Calculated properties

When a free-standing (112) film of 8 cation layers cut from tetragonal (P42/nmc) Hf0.5Zr0.5O2 (indexed on a 3.6 × 3.6 × 5.2 Å cell, Hf and Zr in alternate planes, with 1 NH3 taken up on each face per 37 Å² cell) is calculated with r2SCAN+rVV10 (remark: not checked against measurements), the bulk energy difference ΔE, parent phase minus monoclinic (P21/c) phase is 94.9 meV per cation.